{"compound": "amorphous InGaZnO4 of low density (5.24 g/cm³)", "system": "O atom (bonded to 1 In and 2 Ga at 1.81 to 2.20 Å), defect-free, quenched sample 4", "method": "LAK on r2SCAN geometries", "remark": "such values missed their lab check; a learned potential made the glass", "nuclear quadrupole coupling constant C_Q of ¹⁷O [MHz]": 4.82}